* CuSi2N3 (Imm2): r²SCAN volume 9.7 Å³/atom
* RhCo7 (Fm-3m, #225): r²SCAN volume 11.4 Å³/atom
* VPtSbS6 (P312, #149): r2SCAN+rVV10 volume 20.8 Å³/atom
* Al4Hf (P4/nmm, #129), spin-paired calculation: r²SCAN volume 17.6 Å³/atom